DFT results

According to r2SCAN meta-GGA, CsPdH3 (P63/mmc) has a principal component of the electric field gradient at the cesium site of 9.00 ×10²¹ V/m², a Cs-site field-gradient asymmetry parameter of 0.00, a modulus of the cesium nuclear quadrupole coupling e²Qq/h of 0.746 MHz, a highest-frequency Cs NQR line of 0.160 MHz, a principal component of the electric field gradient at the palladium site of -8.78 ×10²¹ V/m² and a Pd-site field-gradient asymmetry parameter of 0.00.
At the r2SCAN meta-GGA level, monoclinic As2Pd8Pt (C2/m) shows a principal component of the electric field gradient at the arsenic site of -4.40 ×10²¹ V/m², an As-site field-gradient asymmetry parameter of 0.60, a modulus of the arsenic nuclear quadrupole coupling e²Qq/h of 33.1 MHz and a highest-frequency As NQR line of 17.5 MHz.
According to r²SCAN+U+rVV10, cubic Cl6Cs2FeRb (Fm-3m) has a principal component of the electric field gradient at the chlorine site of 9.47 ×10²¹ V/m², a Cl-site field-gradient asymmetry parameter of 0.00, a modulus of the chlorine nuclear quadrupole coupling e²Qq/h of 18.7 MHz and a highest-frequency Cl NQR line of 9.35 MHz.
At the r2SCAN meta-GGA level, monoclinic CaCrCuS3 (P21/m) shows a principal component of the electric field gradient at the calcium site of 1.19 ×10²¹ V/m², a Ca-site field-gradient asymmetry parameter of 0.20, a modulus of the calcium nuclear quadrupole coupling e²Qq/h of 1.18 MHz, a highest-frequency Ca NQR line of 0.251 MHz, a principal component of the electric field gradient at the copper site of -1.10 ×10²¹ V/m² and a Cu-site field-gradient asymmetry parameter of 0.93.
According to r2SCAN meta-GGA, monoclinic Mg8NiRh2 (C2/m) has a principal component of the electric field gradient at the nickel site of 1.22 ×10²¹ V/m², a Ni-site field-gradient asymmetry parameter of 0.63, a modulus of the nickel nuclear quadrupole coupling e²Qq/h of 4.79 MHz and a highest-frequency Ni NQR line of 2.55 MHz.
At the r2SCAN meta-GGA level, tetragonal NiPd9V2 (P4/mmm) shows a principal component of the electric field gradient at the vanadium site of -0.85 ×10²¹ V/m², a V-site field-gradient asymmetry parameter of 0.00, a modulus of the vanadium nuclear quadrupole coupling e²Qq/h of 1.07 MHz, a highest-frequency V NQR line of 0.229 MHz, a principal component of the electric field gradient at the nickel site of -4.00 ×10²¹ V/m² and a Ni-site field-gradient asymmetry parameter of 0.00.
According to r2SCAN meta-GGA, cubic Ba2CeO6Sn (Fm-3m) has a principal component of the electric field gradient at the barium site of 0.00 ×10²¹ V/m², a principal component of the electric field gradient at the cerium site of 0.00 ×10²¹ V/m², a principal component of the electric field gradient at the tin site of 0.00 ×10²¹ V/m², a principal component of the electric field gradient at the oxygen site of 3.88 ×10²¹ V/m², an O-site field-gradient asymmetry parameter of 0.00 and a modulus of the oxygen nuclear quadrupole coupling e²Qq/h of 2.40 MHz.
At the r2SCAN meta-GGA level, hexagonal Ni2SnTa (P63/mmc) shows a principal component of the electric field gradient at the nickel site of -0.58 ×10²¹ V/m², a Ni-site field-gradient asymmetry parameter of 0.00, a modulus of the nickel nuclear quadrupole coupling e²Qq/h of 2.27 MHz, a highest-frequency Ni NQR line of 1.13 MHz, a principal component of the electric field gradient at the tantalum site of -17.1 ×10²¹ V/m² and a Ta-site field-gradient asymmetry parameter of 0.00.
At the r2SCAN meta-GGA level, TmAgHfS4 (Imma) shows a principal component of the electric field gradient at the silver site of 0.49 ×10²¹ V/m², an Ag-site field-gradient asymmetry parameter of 0.44, a principal component of the electric field gradient at the hafnium site of -8.56 ×10²¹ V/m², a Hf-site field-gradient asymmetry parameter of 0.29, a modulus of the hafnium nuclear quadrupole coupling e²Qq/h of 698 MHz and a highest-frequency Hf NQR line of 148 MHz.
According to r²SCAN+U, cubic GdNi2O4 (Fd-3m) has a principal component of the electric field gradient at the gadolinium site of 0.00 ×10²¹ V/m², a principal component of the electric field gradient at the nickel site of -0.67 ×10²¹ V/m², a Ni-site field-gradient asymmetry parameter of 0.00, a modulus of the nickel nuclear quadrupole coupling e²Qq/h of 2.63 MHz, a highest-frequency Ni NQR line of 1.32 MHz and a principal component of the electric field gradient at the oxygen site of -6.06 ×10²¹ V/m².
According to r2SCAN meta-GGA, monoclinic InMg8Rh2 (C2/m) has a principal component of the electric field gradient at the indium site of -2.86 ×10²¹ V/m², an In-site field-gradient asymmetry parameter of 0.00, a modulus of the indium nuclear quadrupole coupling e²Qq/h of 53.4 MHz and a highest-frequency In NQR line of 8.89 MHz.
At the r²SCAN+rVV10 level, orthorhombic In3Te (Pmmn) shows a principal component of the electric field gradient at the tellurium site of 8.40 ×10²¹ V/m² and a Te-site field-gradient asymmetry parameter of 0.23.
At the r²SCAN+rVV10 level, UTeSe (Pnma) shows a principal component of the electric field gradient at the tellurium site of -7.66 ×10²¹ V/m², a Te-site field-gradient asymmetry parameter of 0.46, a principal component of the electric field gradient at the selenium site of -2.17 ×10²¹ V/m² and a Se-site field-gradient asymmetry parameter of 0.93.
According to r²SCAN+rVV10, triclinic C28H20Cl2F10P2Pt (P-1) has a principal component of the electric field gradient at the phosphorus site of -7.79 ×10²¹ V/m², a P-site field-gradient asymmetry parameter of 0.85, a principal component of the electric field gradient at the chlorine site of 24.8 ×10²¹ V/m², a Cl-site field-gradient asymmetry parameter of 0.09, a modulus of the chlorine nuclear quadrupole coupling e²Qq/h of 49.0 MHz and a highest-frequency Cl NQR line of 24.5 MHz.
According to r2SCAN meta-GGA, triclinic Cu6La4MnS10 (P-1) has a principal component of the electric field gradient at the manganese site of 3.56 ×10²¹ V/m², a Mn-site field-gradient asymmetry parameter of 0.43, a modulus of the manganese nuclear quadrupole coupling e²Qq/h of 28.4 MHz and a highest-frequency Mn NQR line of 8.24 MHz.
At the r²SCAN+U level, monoclinic Ba2F8V (C2/m) shows a principal component of the electric field gradient at the barium site of -14.0 ×10²¹ V/m², a Ba-site field-gradient asymmetry parameter of 0.43, a modulus of the barium nuclear quadrupole coupling e²Qq/h of 79.9 MHz, a highest-frequency Ba NQR line of 41.2 MHz, a principal component of the electric field gradient at the vanadium site of 12.2 ×10²¹ V/m² and a V-site field-gradient asymmetry parameter of 0.32.